- HfTi3Si4 (Pm): WC (remark: doubtful: it includes the strain energy of another functional's geometry) ΔEf -0.82 eV atom⁻¹
- BiIn (F-43m, No. 216): r2SCAN ΔEf -0.08 eV atom⁻¹
- RuCo2TiSi8 (P4/mmm): PBEsol ΔEf -0.44 eV atom⁻¹
- V2NiBaO7 (Pmmn, No. 59): PBE+U ΔEf -2.25 eV atom⁻¹
- SrTiO3 (R3m): AM05 ΔEf -3.30 eV atom⁻¹; vs observed: SrTiO3 (Pm-3m): formation enthalpy = -398.9 kcal/mol, or -3.46 eV/atom
- ordered GaSe0.5S0.5 (P-3m1, No. 164): MACE-MPA-0 (machine-learned potential) (remark: doubtful: it includes the strain energy of another functional's geometry) ΔEf -0.61 eV atom⁻¹
- ReWO6 (P4/mmm, No. 123): PBEsol ΔEf -1.92 eV atom⁻¹
- BaSrNbZrO6 (Pmmm): PBEsol ΔEf -3.13 eV atom⁻¹
- Ti2Pd3AlCl2 (I-4m2): SevenNet-0 (machine-learned potential) (remark: doubtful: it includes the strain energy of another functional's geometry) ΔEf -0.80 eV atom⁻¹
- Zn3S2Se (P63mc, No. 186): PET-OMat-S (machine-learned potential) ΔEf -0.77 eV atom⁻¹
- AgLiBi2O6 (R3): PBEsol ΔEf -0.95 eV atom⁻¹
- Cd3Pd3As2 (Pm, No. 6): PBE ΔEf -0.21 eV atom⁻¹
- rock-salt InN: r2SCAN ΔEf 0.08 eV atom⁻¹; vs observed: InN (P63mc): formation enthalpy = -4.8 kcal/mol (298 K)
- Mn3CaLi2O8 (R-3m, No. 166): PBE ΔEf -2.04 eV atom⁻¹
- HfTeSe (P3m1): optB88-vdW ΔEf -1.17 eV atom⁻¹
- MoTaS3Te (P3m1, No. 156): PBEsol (remark: doubtful: it includes the strain energy of another functional's geometry) ΔEf -0.79 eV atom⁻¹
- Pt2Pd3Ge2Sn3 (P3m1, No. 156): WC (remark: doubtful: it includes the strain energy of another functional's geometry) ΔEf -0.15 eV atom⁻¹
- CuLi3F6 (Pna21, No. 33): LAK (remark: doubtful: it includes the strain energy of another functional's geometry) ΔEf -2.72 eV atom⁻¹
- Zr2HfCN2 (P-3m1, No. 164): PBEsol ΔEf -1.67 eV atom⁻¹
- Al8Cu3Pt (C222, No. 21): RPBE (remark: doubtful: it includes the strain energy of another functional's geometry) ΔEf -0.24 eV atom⁻¹
- Y2O3 (P21/m, No. 11): MACE-MPA-0 (machine-learned potential) ΔEf -3.62 eV atom⁻¹; vs observed: Y2O3 (C): formation enthalpy = -1905.3 kJ/mol (298 K)
- InBSb2 (Cm, No. 8): PBE ΔEf 0.53 eV atom⁻¹
- BiSbSeTe2 (Cm): PBE+D3(BJ) ΔEf -0.17 eV atom⁻¹
- ordered AlAs0.5P0.5 (P3m1, No. 156): PET-MAD-S 1.6 (machine-learned potential) ΔEf -0.66 eV atom⁻¹
- ZrHfN (Cmmm, No. 65): PET-OMat-S (machine-learned potential) ΔEf -1.30 eV atom⁻¹
- Pb2MnHfSi2 (C2/m, No. 12): PBE (remark: doubtful: it includes the strain energy of another functional's geometry) ΔEf 0.25 eV atom⁻¹
- Y3Fe2In7 (R-3m): PBE ΔEf -0.13 eV atom⁻¹
- NbTa5N3 (Cm, No. 8): PBE ΔEf -0.93 eV atom⁻¹
- AlSc2As3 (P-6m2, No. 187): PBEsol ΔEf -0.89 eV atom⁻¹
- CsCl-type AlRu: r2SCAN ΔEf -0.73 eV atom⁻¹; vs observed: formation enthalpy = -120 kJ/mol
- monoclinic GaInO3: PBEsol ΔEf -1.64 eV atom⁻¹
- ZnCu2SiS4 (Pmn21, No. 31): PBEsol ΔEf -0.59 eV atom⁻¹